hexagonal ScIr3B4 (space group P6_3/m, hexagonal), r2SCAN-relaxed structure | LAK | ballistic conductance per area (across the (0001) plane): 0.152 ×10¹⁵ S/m² | ballistic conductance per area (across the (10-10) plane): 0.124 ×10¹⁵ S/m² | ballistic conductance per area (across the (11-20) plane): 0.124 ×10¹⁵ S/m² | ballistic conductance per area (across the (10-11) plane): 0.144 ×10¹⁵ S/m²
a 4-layer stack of WSe2 in AbA BcB CaC AbA stacking, sites lettered from the bottom, anions in capitals, doped by two symmetric gates, carriers at 300 K, atoms held fixed, steps are vacuum above minus below, each extrapolated to the plane midway between the outermost atoms | rev-vdW-DF2 (remark: the same calculation in r2SCAN+rVV10 missed its lab check) | electrostatic potential step with 3×10¹³ electrons per cm²: -33.5 mV
a-InGaZnO4, O atom (bonded to 1 In, 1 Ga and 1 Zn; 1.73 Å from the defect) at interstitial H (charge -1; as a hydroxyl; nearest metals Zn at 2.3 Å, Ga at 2.3 Å, In at 2.6 Å, Ga at 2.7 Å and Ga at 3.2 Å) | LAK on r2SCAN geometries (remark: such values missed their lab check; a learned potential made the glass; it may ionize in a larger cell; metals trap two of the electrons, and in HSE06 such forms are almost never as stable as charge +1; includes a lasting rearrangement of the glass; the sign means little, as η is near 1) | quadrupole coupling C_Q of ¹⁷O: -4.08 MHz
HfSiO4 (space group I41/amd), interstitial H, net spin 1 μB at charge 0 and 0 μB at charge -1 | DD-r2SCAN (remark: one charge is never the lowest (negative U)) | mass-weighted displacement ΔQ between the charge states (0/-1): 3.04 amu^½ Å | largest displacement of an atom between the charge states (0/-1): 0.74 Å
the gas-phase dissociative ionization e⁻ + IrOBr4 → IrBr4⁺ + O + 2 e⁻ | ωB97M-V//ωB97X-D3(BJ) (remark: not checked against measurements) | thermochemical threshold energy at 0 K: 11.78 eV
anatase (TiO2), substitutional Zn impurity at the Ti site (ZnTi), lowest formation energy configuration for each q | HSE06 (remark: not checked against measurements) | relaxation volume (charge -2, Fermi level at the valence band top): 5.0 Å³ | relaxation volume (charge -2, Fermi level at the conduction band bottom): 5.5 Å³ | slope of the formation energy with tensile biaxial strain in the (001) plane (charge -2, Fermi level at the valence band top): -147 meV/% | slope of the formation energy with tensile strain under uniaxial stress along [100] (charge -2, Fermi level at the valence band top): -58 meV/%
aqueous conversion of [Ti(OH)3(H2O)3]⁺ (distorted octahedral, singlet) to [Ti(OH)3(H2O)2]⁺ (trigonal bipyramidal, singlet), reaction balanced with liquid water | ωB97M-V/SMD//B3LYP-D4 with no outer waters (remark: not checked against measurements) | standard Gibbs energy change at 25 °C: 16.8 kJ/mol
indium-doped germanium (Fd-3m) with a substitutional dopant concentration of 8.1×10²⁰ cm⁻³ (1.85 at.%), neutral dopants arranged periodically, fixed undoped r2SCAN cell, without spin-orbit interaction, Ec evaluated at L | HSE06 on r2SCAN geometries (remark: this method missed its lab check; the band edge that is followed isn't the host's outermost in this method) | computed change in the band gap (undoped host with as many holes in jellium): -0.022 eV
diamond cubic Si (space group Fd-3m), As on Si's site next to C on Si's site, charge -1, atom: As with 3 Si at 2.38 to 2.39 Å and 1 C at 3.02 Å, part of the defect | PBEsol ΔSCF on r2SCAN geometries (remark: such values missed their lab check; one k-point can split like atoms by about 0.3 eV) | core-level As 3d binding-energy shift (relative to As on Si's site at charge +1): -1.46 eV
beta-Si3N4, Rh interstitial defect (Rh_i), total magnetic moment 1 μB for q = +2 and 2 μB for q = +1 | DD-r2SCAN (remark: a lower electronic state was found; such values missed their lab check) | relaxation energy (charge +2, from the geometry of charge +1): 0.89 eV | Huang Rhys factor (charge +2, from the geometry of charge +1): 15 | effective phonon energy (charge +2, along the +2/+1 configuration coordinate): 53 meV | relaxation energy (charge +1, from the geometry of charge +2): 1.01 eV | Huang Rhys factor (charge +1, from the geometry of charge +2): 17 | effective phonon energy (charge +1, along the +2/+1 configuration coordinate): 51 meV
an extra Li atom in amorphous MgSiO3, charge +1, mean over cells | r2SCAN+rVV10 on r2SCAN geometries (remark: not checked against measurements; a learned potential made the glass) | barrier to migrate 10 Å from its lowest site: 1.49 eV
Al(CH3)2Cl2(a) → Al(CH3)Cl2(a) + CH3(a) at the Al-terminated Al3Ti(110) surface | optB88-vdW//rev-vdW-DF2 (remark: this method puts whole depositions too far uphill) | reaction energy (each species adsorbed separately): -0.22 eV